{"compound": "Pb2Be2PAs3", "space_group": "C2, No. 5", "method": "hybrid DFT (HSE06)", "calculated VBM–CBM gap [eV]": 0.49}
{"compound": "HfZnN2", "space_group": "I-42d, No. 122", "system": "+1.6% (001) biaxial strain", "method": "DFT-PBEsol", "V/N [Å³/atom]": 13.4}
{"compound": "Sn4GeSe6", "space_group": "C2/m, No. 12", "method": "MACE-MPA-0 (machine-learned potential)", "K_0 [GPa]": 35}
{"compound": "CaIn2Zn3", "space_group": "P4/mmm", "method": "DFT-PBEsol", "calculated VBM–CBM gap [eV]": 0.00}
{"compound": "LiRbS", "space_group": "P-6m2, No. 187", "method": "DFT (r2SCAN)", "calculated density [g/cm³]": 2.747, "⟨d_NN⟩ [Å]": 2.769, "lattice parameter along the a axis [Å]": 4.201, "c lattice constant [Å]": 4.923, "mean distance d_avg of the 3 nearest atoms from the Li site [Å]": 2.425}
{"compound": "Hf3VN4", "space_group": "Pmm2", "method": "hybrid DFT (HSE06)", "remark": "doubtful: it includes the strain energy of another functional's geometry", "E_form [eV/atom]": -1.50}
{"compound": "ordered InSe0.5S0.5", "space_group": "P2/m, No. 10", "method": "B3PW91", "calculated lowest direct bandgap [eV]": 2.619}
{"compound": "NbTaZr2Ge2", "space_group": "Immm, No. 71", "method": "optB88-vdW", "calculated VBM–CBM gap [eV]": 0.00}
{"compound": "ZnAgSO4F", "space_group": "C2/c, No. 15", "method": "BEEF-vdW", "E_form [eV/atom]": -1.38}
{"compound": "SnGe3", "space_group": "R-3m", "system": "+2% uniaxial strain along [11-20]", "method": "DFT-PBEsol", "calculated VBM–CBM gap [eV]": 0.00}
{"compound": "α-Cr2Ti", "system": "-3% (001) biaxial strain", "method": "DFT (r2SCAN)", "lowest zone-centre optic mode frequency (negative when imaginary) [cm-1]": 231.5}
{"compound": "MgCdSSe", "space_group": "P-4m2, No. 115", "method": "AM05", "calculated VBM–CBM gap [eV]": 1.73}